First-principles data

Q: What does LAK on r2SCAN geometries give for an O atom (bonded to 4 Zn at 1.94 to 1.99 Å) in amorphous 3:1:2 indium-gallium-zinc oxide (quenched sample no. 3, free of defects) (remark: such values missed their lab check; a learned potential made the glass; the sign means little, as η is near 1)?
A: The NQCC C_Q for ¹⁷O is -0.57 MHz.